α-Mn-type Re24Ti5, nonmagnetic calculation by r2SCAN -> D_calc 17.70 g/cm³, atomisation energy per atom 7.31 eV/atom, D(EF) 0.868 per eV per atom
Cs2BaSiO4 [Cmce] by HSE06 -> theoretical bandgap 4.99 eV
GdEuCe3Rb7S12(10-1) [P2, monoclinic] by r2SCAN+rVV10 -> E_surf 0.46 J/m^2
Mo2ZnO4 [C2/m, monoclinic] by r2SCAN+U -> enthalpy of formation -1.69 eV/atom
PdMgLa2O6 [P2_1/c, monoclinic] by r2SCAN -> enthalpy of formation -2.72 eV/atom
PtMgSi(100) [Pnma, orthorhombic] by r2SCAN -> E_surf 1.10 J/m^2
Ga4In20PdRh11Te4(311) [Amm2, orthorhombic] by r2SCAN -> E_surf 0.94 J/m^2
Sr3SiO [P6_3/m, hexagonal] by HSE06 -> magnetization M 0.00 μB per atom
Ra24Si8O41 [I4/m, tetragonal], nonmagnetic calculation by r2SCAN -> theoretical bandgap 3.93 eV
Al3MnMgLi3O8(01-12) [R-3m, rhombohedral] by r2SCAN+U -> E_surf 0.95 J/m^2
AcVO4 [I41/amd] by r2SCAN -> volume 16.3 Å^3/atom
Sn3Hf2Sc3 [P6_3/mcm, hexagonal] by r2SCAN -> enthalpy of formation -0.61 eV/atom
VCrAg2Se4 [Cm, monoclinic] by r2SCAN+rVV10 -> D_calc 6.34 g/cm³, atomisation energy per atom 3.83 eV/atom
Nd2Ru2Al2B [I4/mmm], (001) surface by r2SCAN -> E_surf 0.70 J/m^2
beta-CrAsO4 by r2SCAN -> enthalpy of formation -1.77 eV/atom [expt.: CrAsO4 (phase not stated): formation enthalpy -1062.1 kJ/mol (298.15 K)]
HfAg2I2Cl4 [P2/c, monoclinic], carriers: holes by HSE06 (remark: or more) -> mh* in the heaviest direction (HSE06) 50 mₑ
Nb2CoOsSn2 [I-42d], (100) surface, no spin by PBEsol -> work function 3.99 eV
Bi2Pd3S2 [I2_13, cubic] by HSE06 -> theoretical bandgap 0.00 eV
HfMgAs2 [R-3m, rhombohedral] by r2SCAN -> enthalpy of formation -0.93 eV/atom
MgCd2Se3 [Imm2], (010) surface by r2SCAN -> adsorption energy of the undissociated H2 molecule with the r²SCAN meta-GGA -0.06 eV
Cs2AsTe3 [P2_1/c, monoclinic] by r2SCAN+rVV10 -> volume 42.1 Å^3/atom
Ir2Os [Cmcm, orthorhombic] by r2SCAN+rVV10 -> volume 14.0 Å^3/atom
HfCoLa2O6 [P2_1/c, monoclinic] by r2SCAN+U -> bulk modulus K 159 GPa
rocksalt ScS(100) [Fm-3m, cubic] by r2SCAN -> adsorption energy of the undissociated H2 molecule with the r²SCAN meta-GGA -0.12 eV